Calculated properties

Q: What does HSE06+D3(BJ) give for ZnCdAl2Cl8 [P1]?
A: The calculated band-gap energy is 4.13 eV.

Task: estimate the PBEsol result for Na4ZnAs2 [R-3m] (-2.4% biaxial strain in the (0001) plane, other dimensions held).
Answer: min. optical phonon freq. at Γ (imag. as negative) 37.69 1/cm

Task: estimate the r2SCAN result for CoPdAg2In [P3m1].
Answer: average volume per atom 18.2 Å³/atom

Q: What does MACE-MPA-0 (machine-learned potential) give for Co5Al4Ge [P4/mmm] (-0.5% uniaxial strain along [001])?
A: The average volume per atom is 11.6 Å³/atom.

Q: What does MACE-MPA-0 (machine-learned potential) give for AgIr2Sn2 [P-3m1]?
A: The average volume per atom is 19.4 Å³/atom.

Task: estimate the LDA result for BaP3 [C2/m] (+2% biaxial strain in the (100) plane).
Answer: calculated Eg (direct) 0.686 eV

Q: What does evGW0@r²SCAN give for ordered Rb2Se0.5Te0.5 [R-3m] (-1.2% biaxial strain in the (11-20) plane)?
A: The calculated Eg (direct) is 3.729 eV.

Q: What does PBEsol give for TaTiSi [I4/mmm]?
A: The average volume per atom is 15.3 Å³/atom.

Q: What does PBEsol give for Y4CuZn [P4/mmm]?
A: The formation energy per atom is -0.17 eV/atom.

Q: What does PBEsol give for Ca2ScTaO6 [I4/m]?
A: The average volume per atom is 12.2 Å³/atom.

Q: What does HSE06 give for HfSc3Ga4Sb4 [I4mm]?
A: The average volume per atom is 22.0 Å³/atom.

Q: What does PBEsol give for V4SiC2S [P-6m2] (on the lattice of Ti4SiC2S)?
A: The ρ(300 K) is 50.0 μΩ cm.